{"formula": "half-Heusler ScNiSb", "case": "uniaxially strained by +1.2% along [001]", "xc": "DFT (LDA)", "calculated smallest direct gap [eV]": 1.348}
{"formula": "TiTaC2", "sg": "I41/amd", "xc": "PET-OMAD-S (machine-learned potential)", "cell volume per atom [Å^3/atom]": 10}
{"formula": "VFeSb", "sg": "F-43m", "case": "at 6 GPa", "xc": "DFT-PBEsol", "lowest Γ-point phonon frequency excluding acoustic modes (imaginary reported as negative) [cm^-1]": 238.0, "average κL at 300 K [W m-1 K-1]": 29.08, "lattice thermal conductivity (κxx + κyy + κzz)/3 at 300 K with one isotope per element [W m-1 K-1]": 29.46, "measured": "VFeSb (half-Heusler, F-43m) at ambient pressure: thermal conductivity 13 W/(m K) (298 K)"}
{"formula": "Al2NP", "sg": "P-4m2", "xc": "DFT-PBEsol", "cell volume per atom [Å^3/atom]": 15}